First-principles data

crystal & space group & method & remark & energy relative to the composition-weighted average of BN and BP in their Fmm2 forms [meV atom⁻¹] \\
\hline
B$_4$P$_3$N & No. 44 & rev-vdW-DF2 & doubtful: the cell and its end members may not have kept one structure & 172.6 \\
B$_2$PN & No. 38 & r²SCAN-L & doubtful: it includes the strain energy of another functional's geometry & 402.6 \\
B$_4$PN$_3$ & No. 44 & HSE06 & doubtful: it includes the strain energy of another functional's geometry & 309.8 \\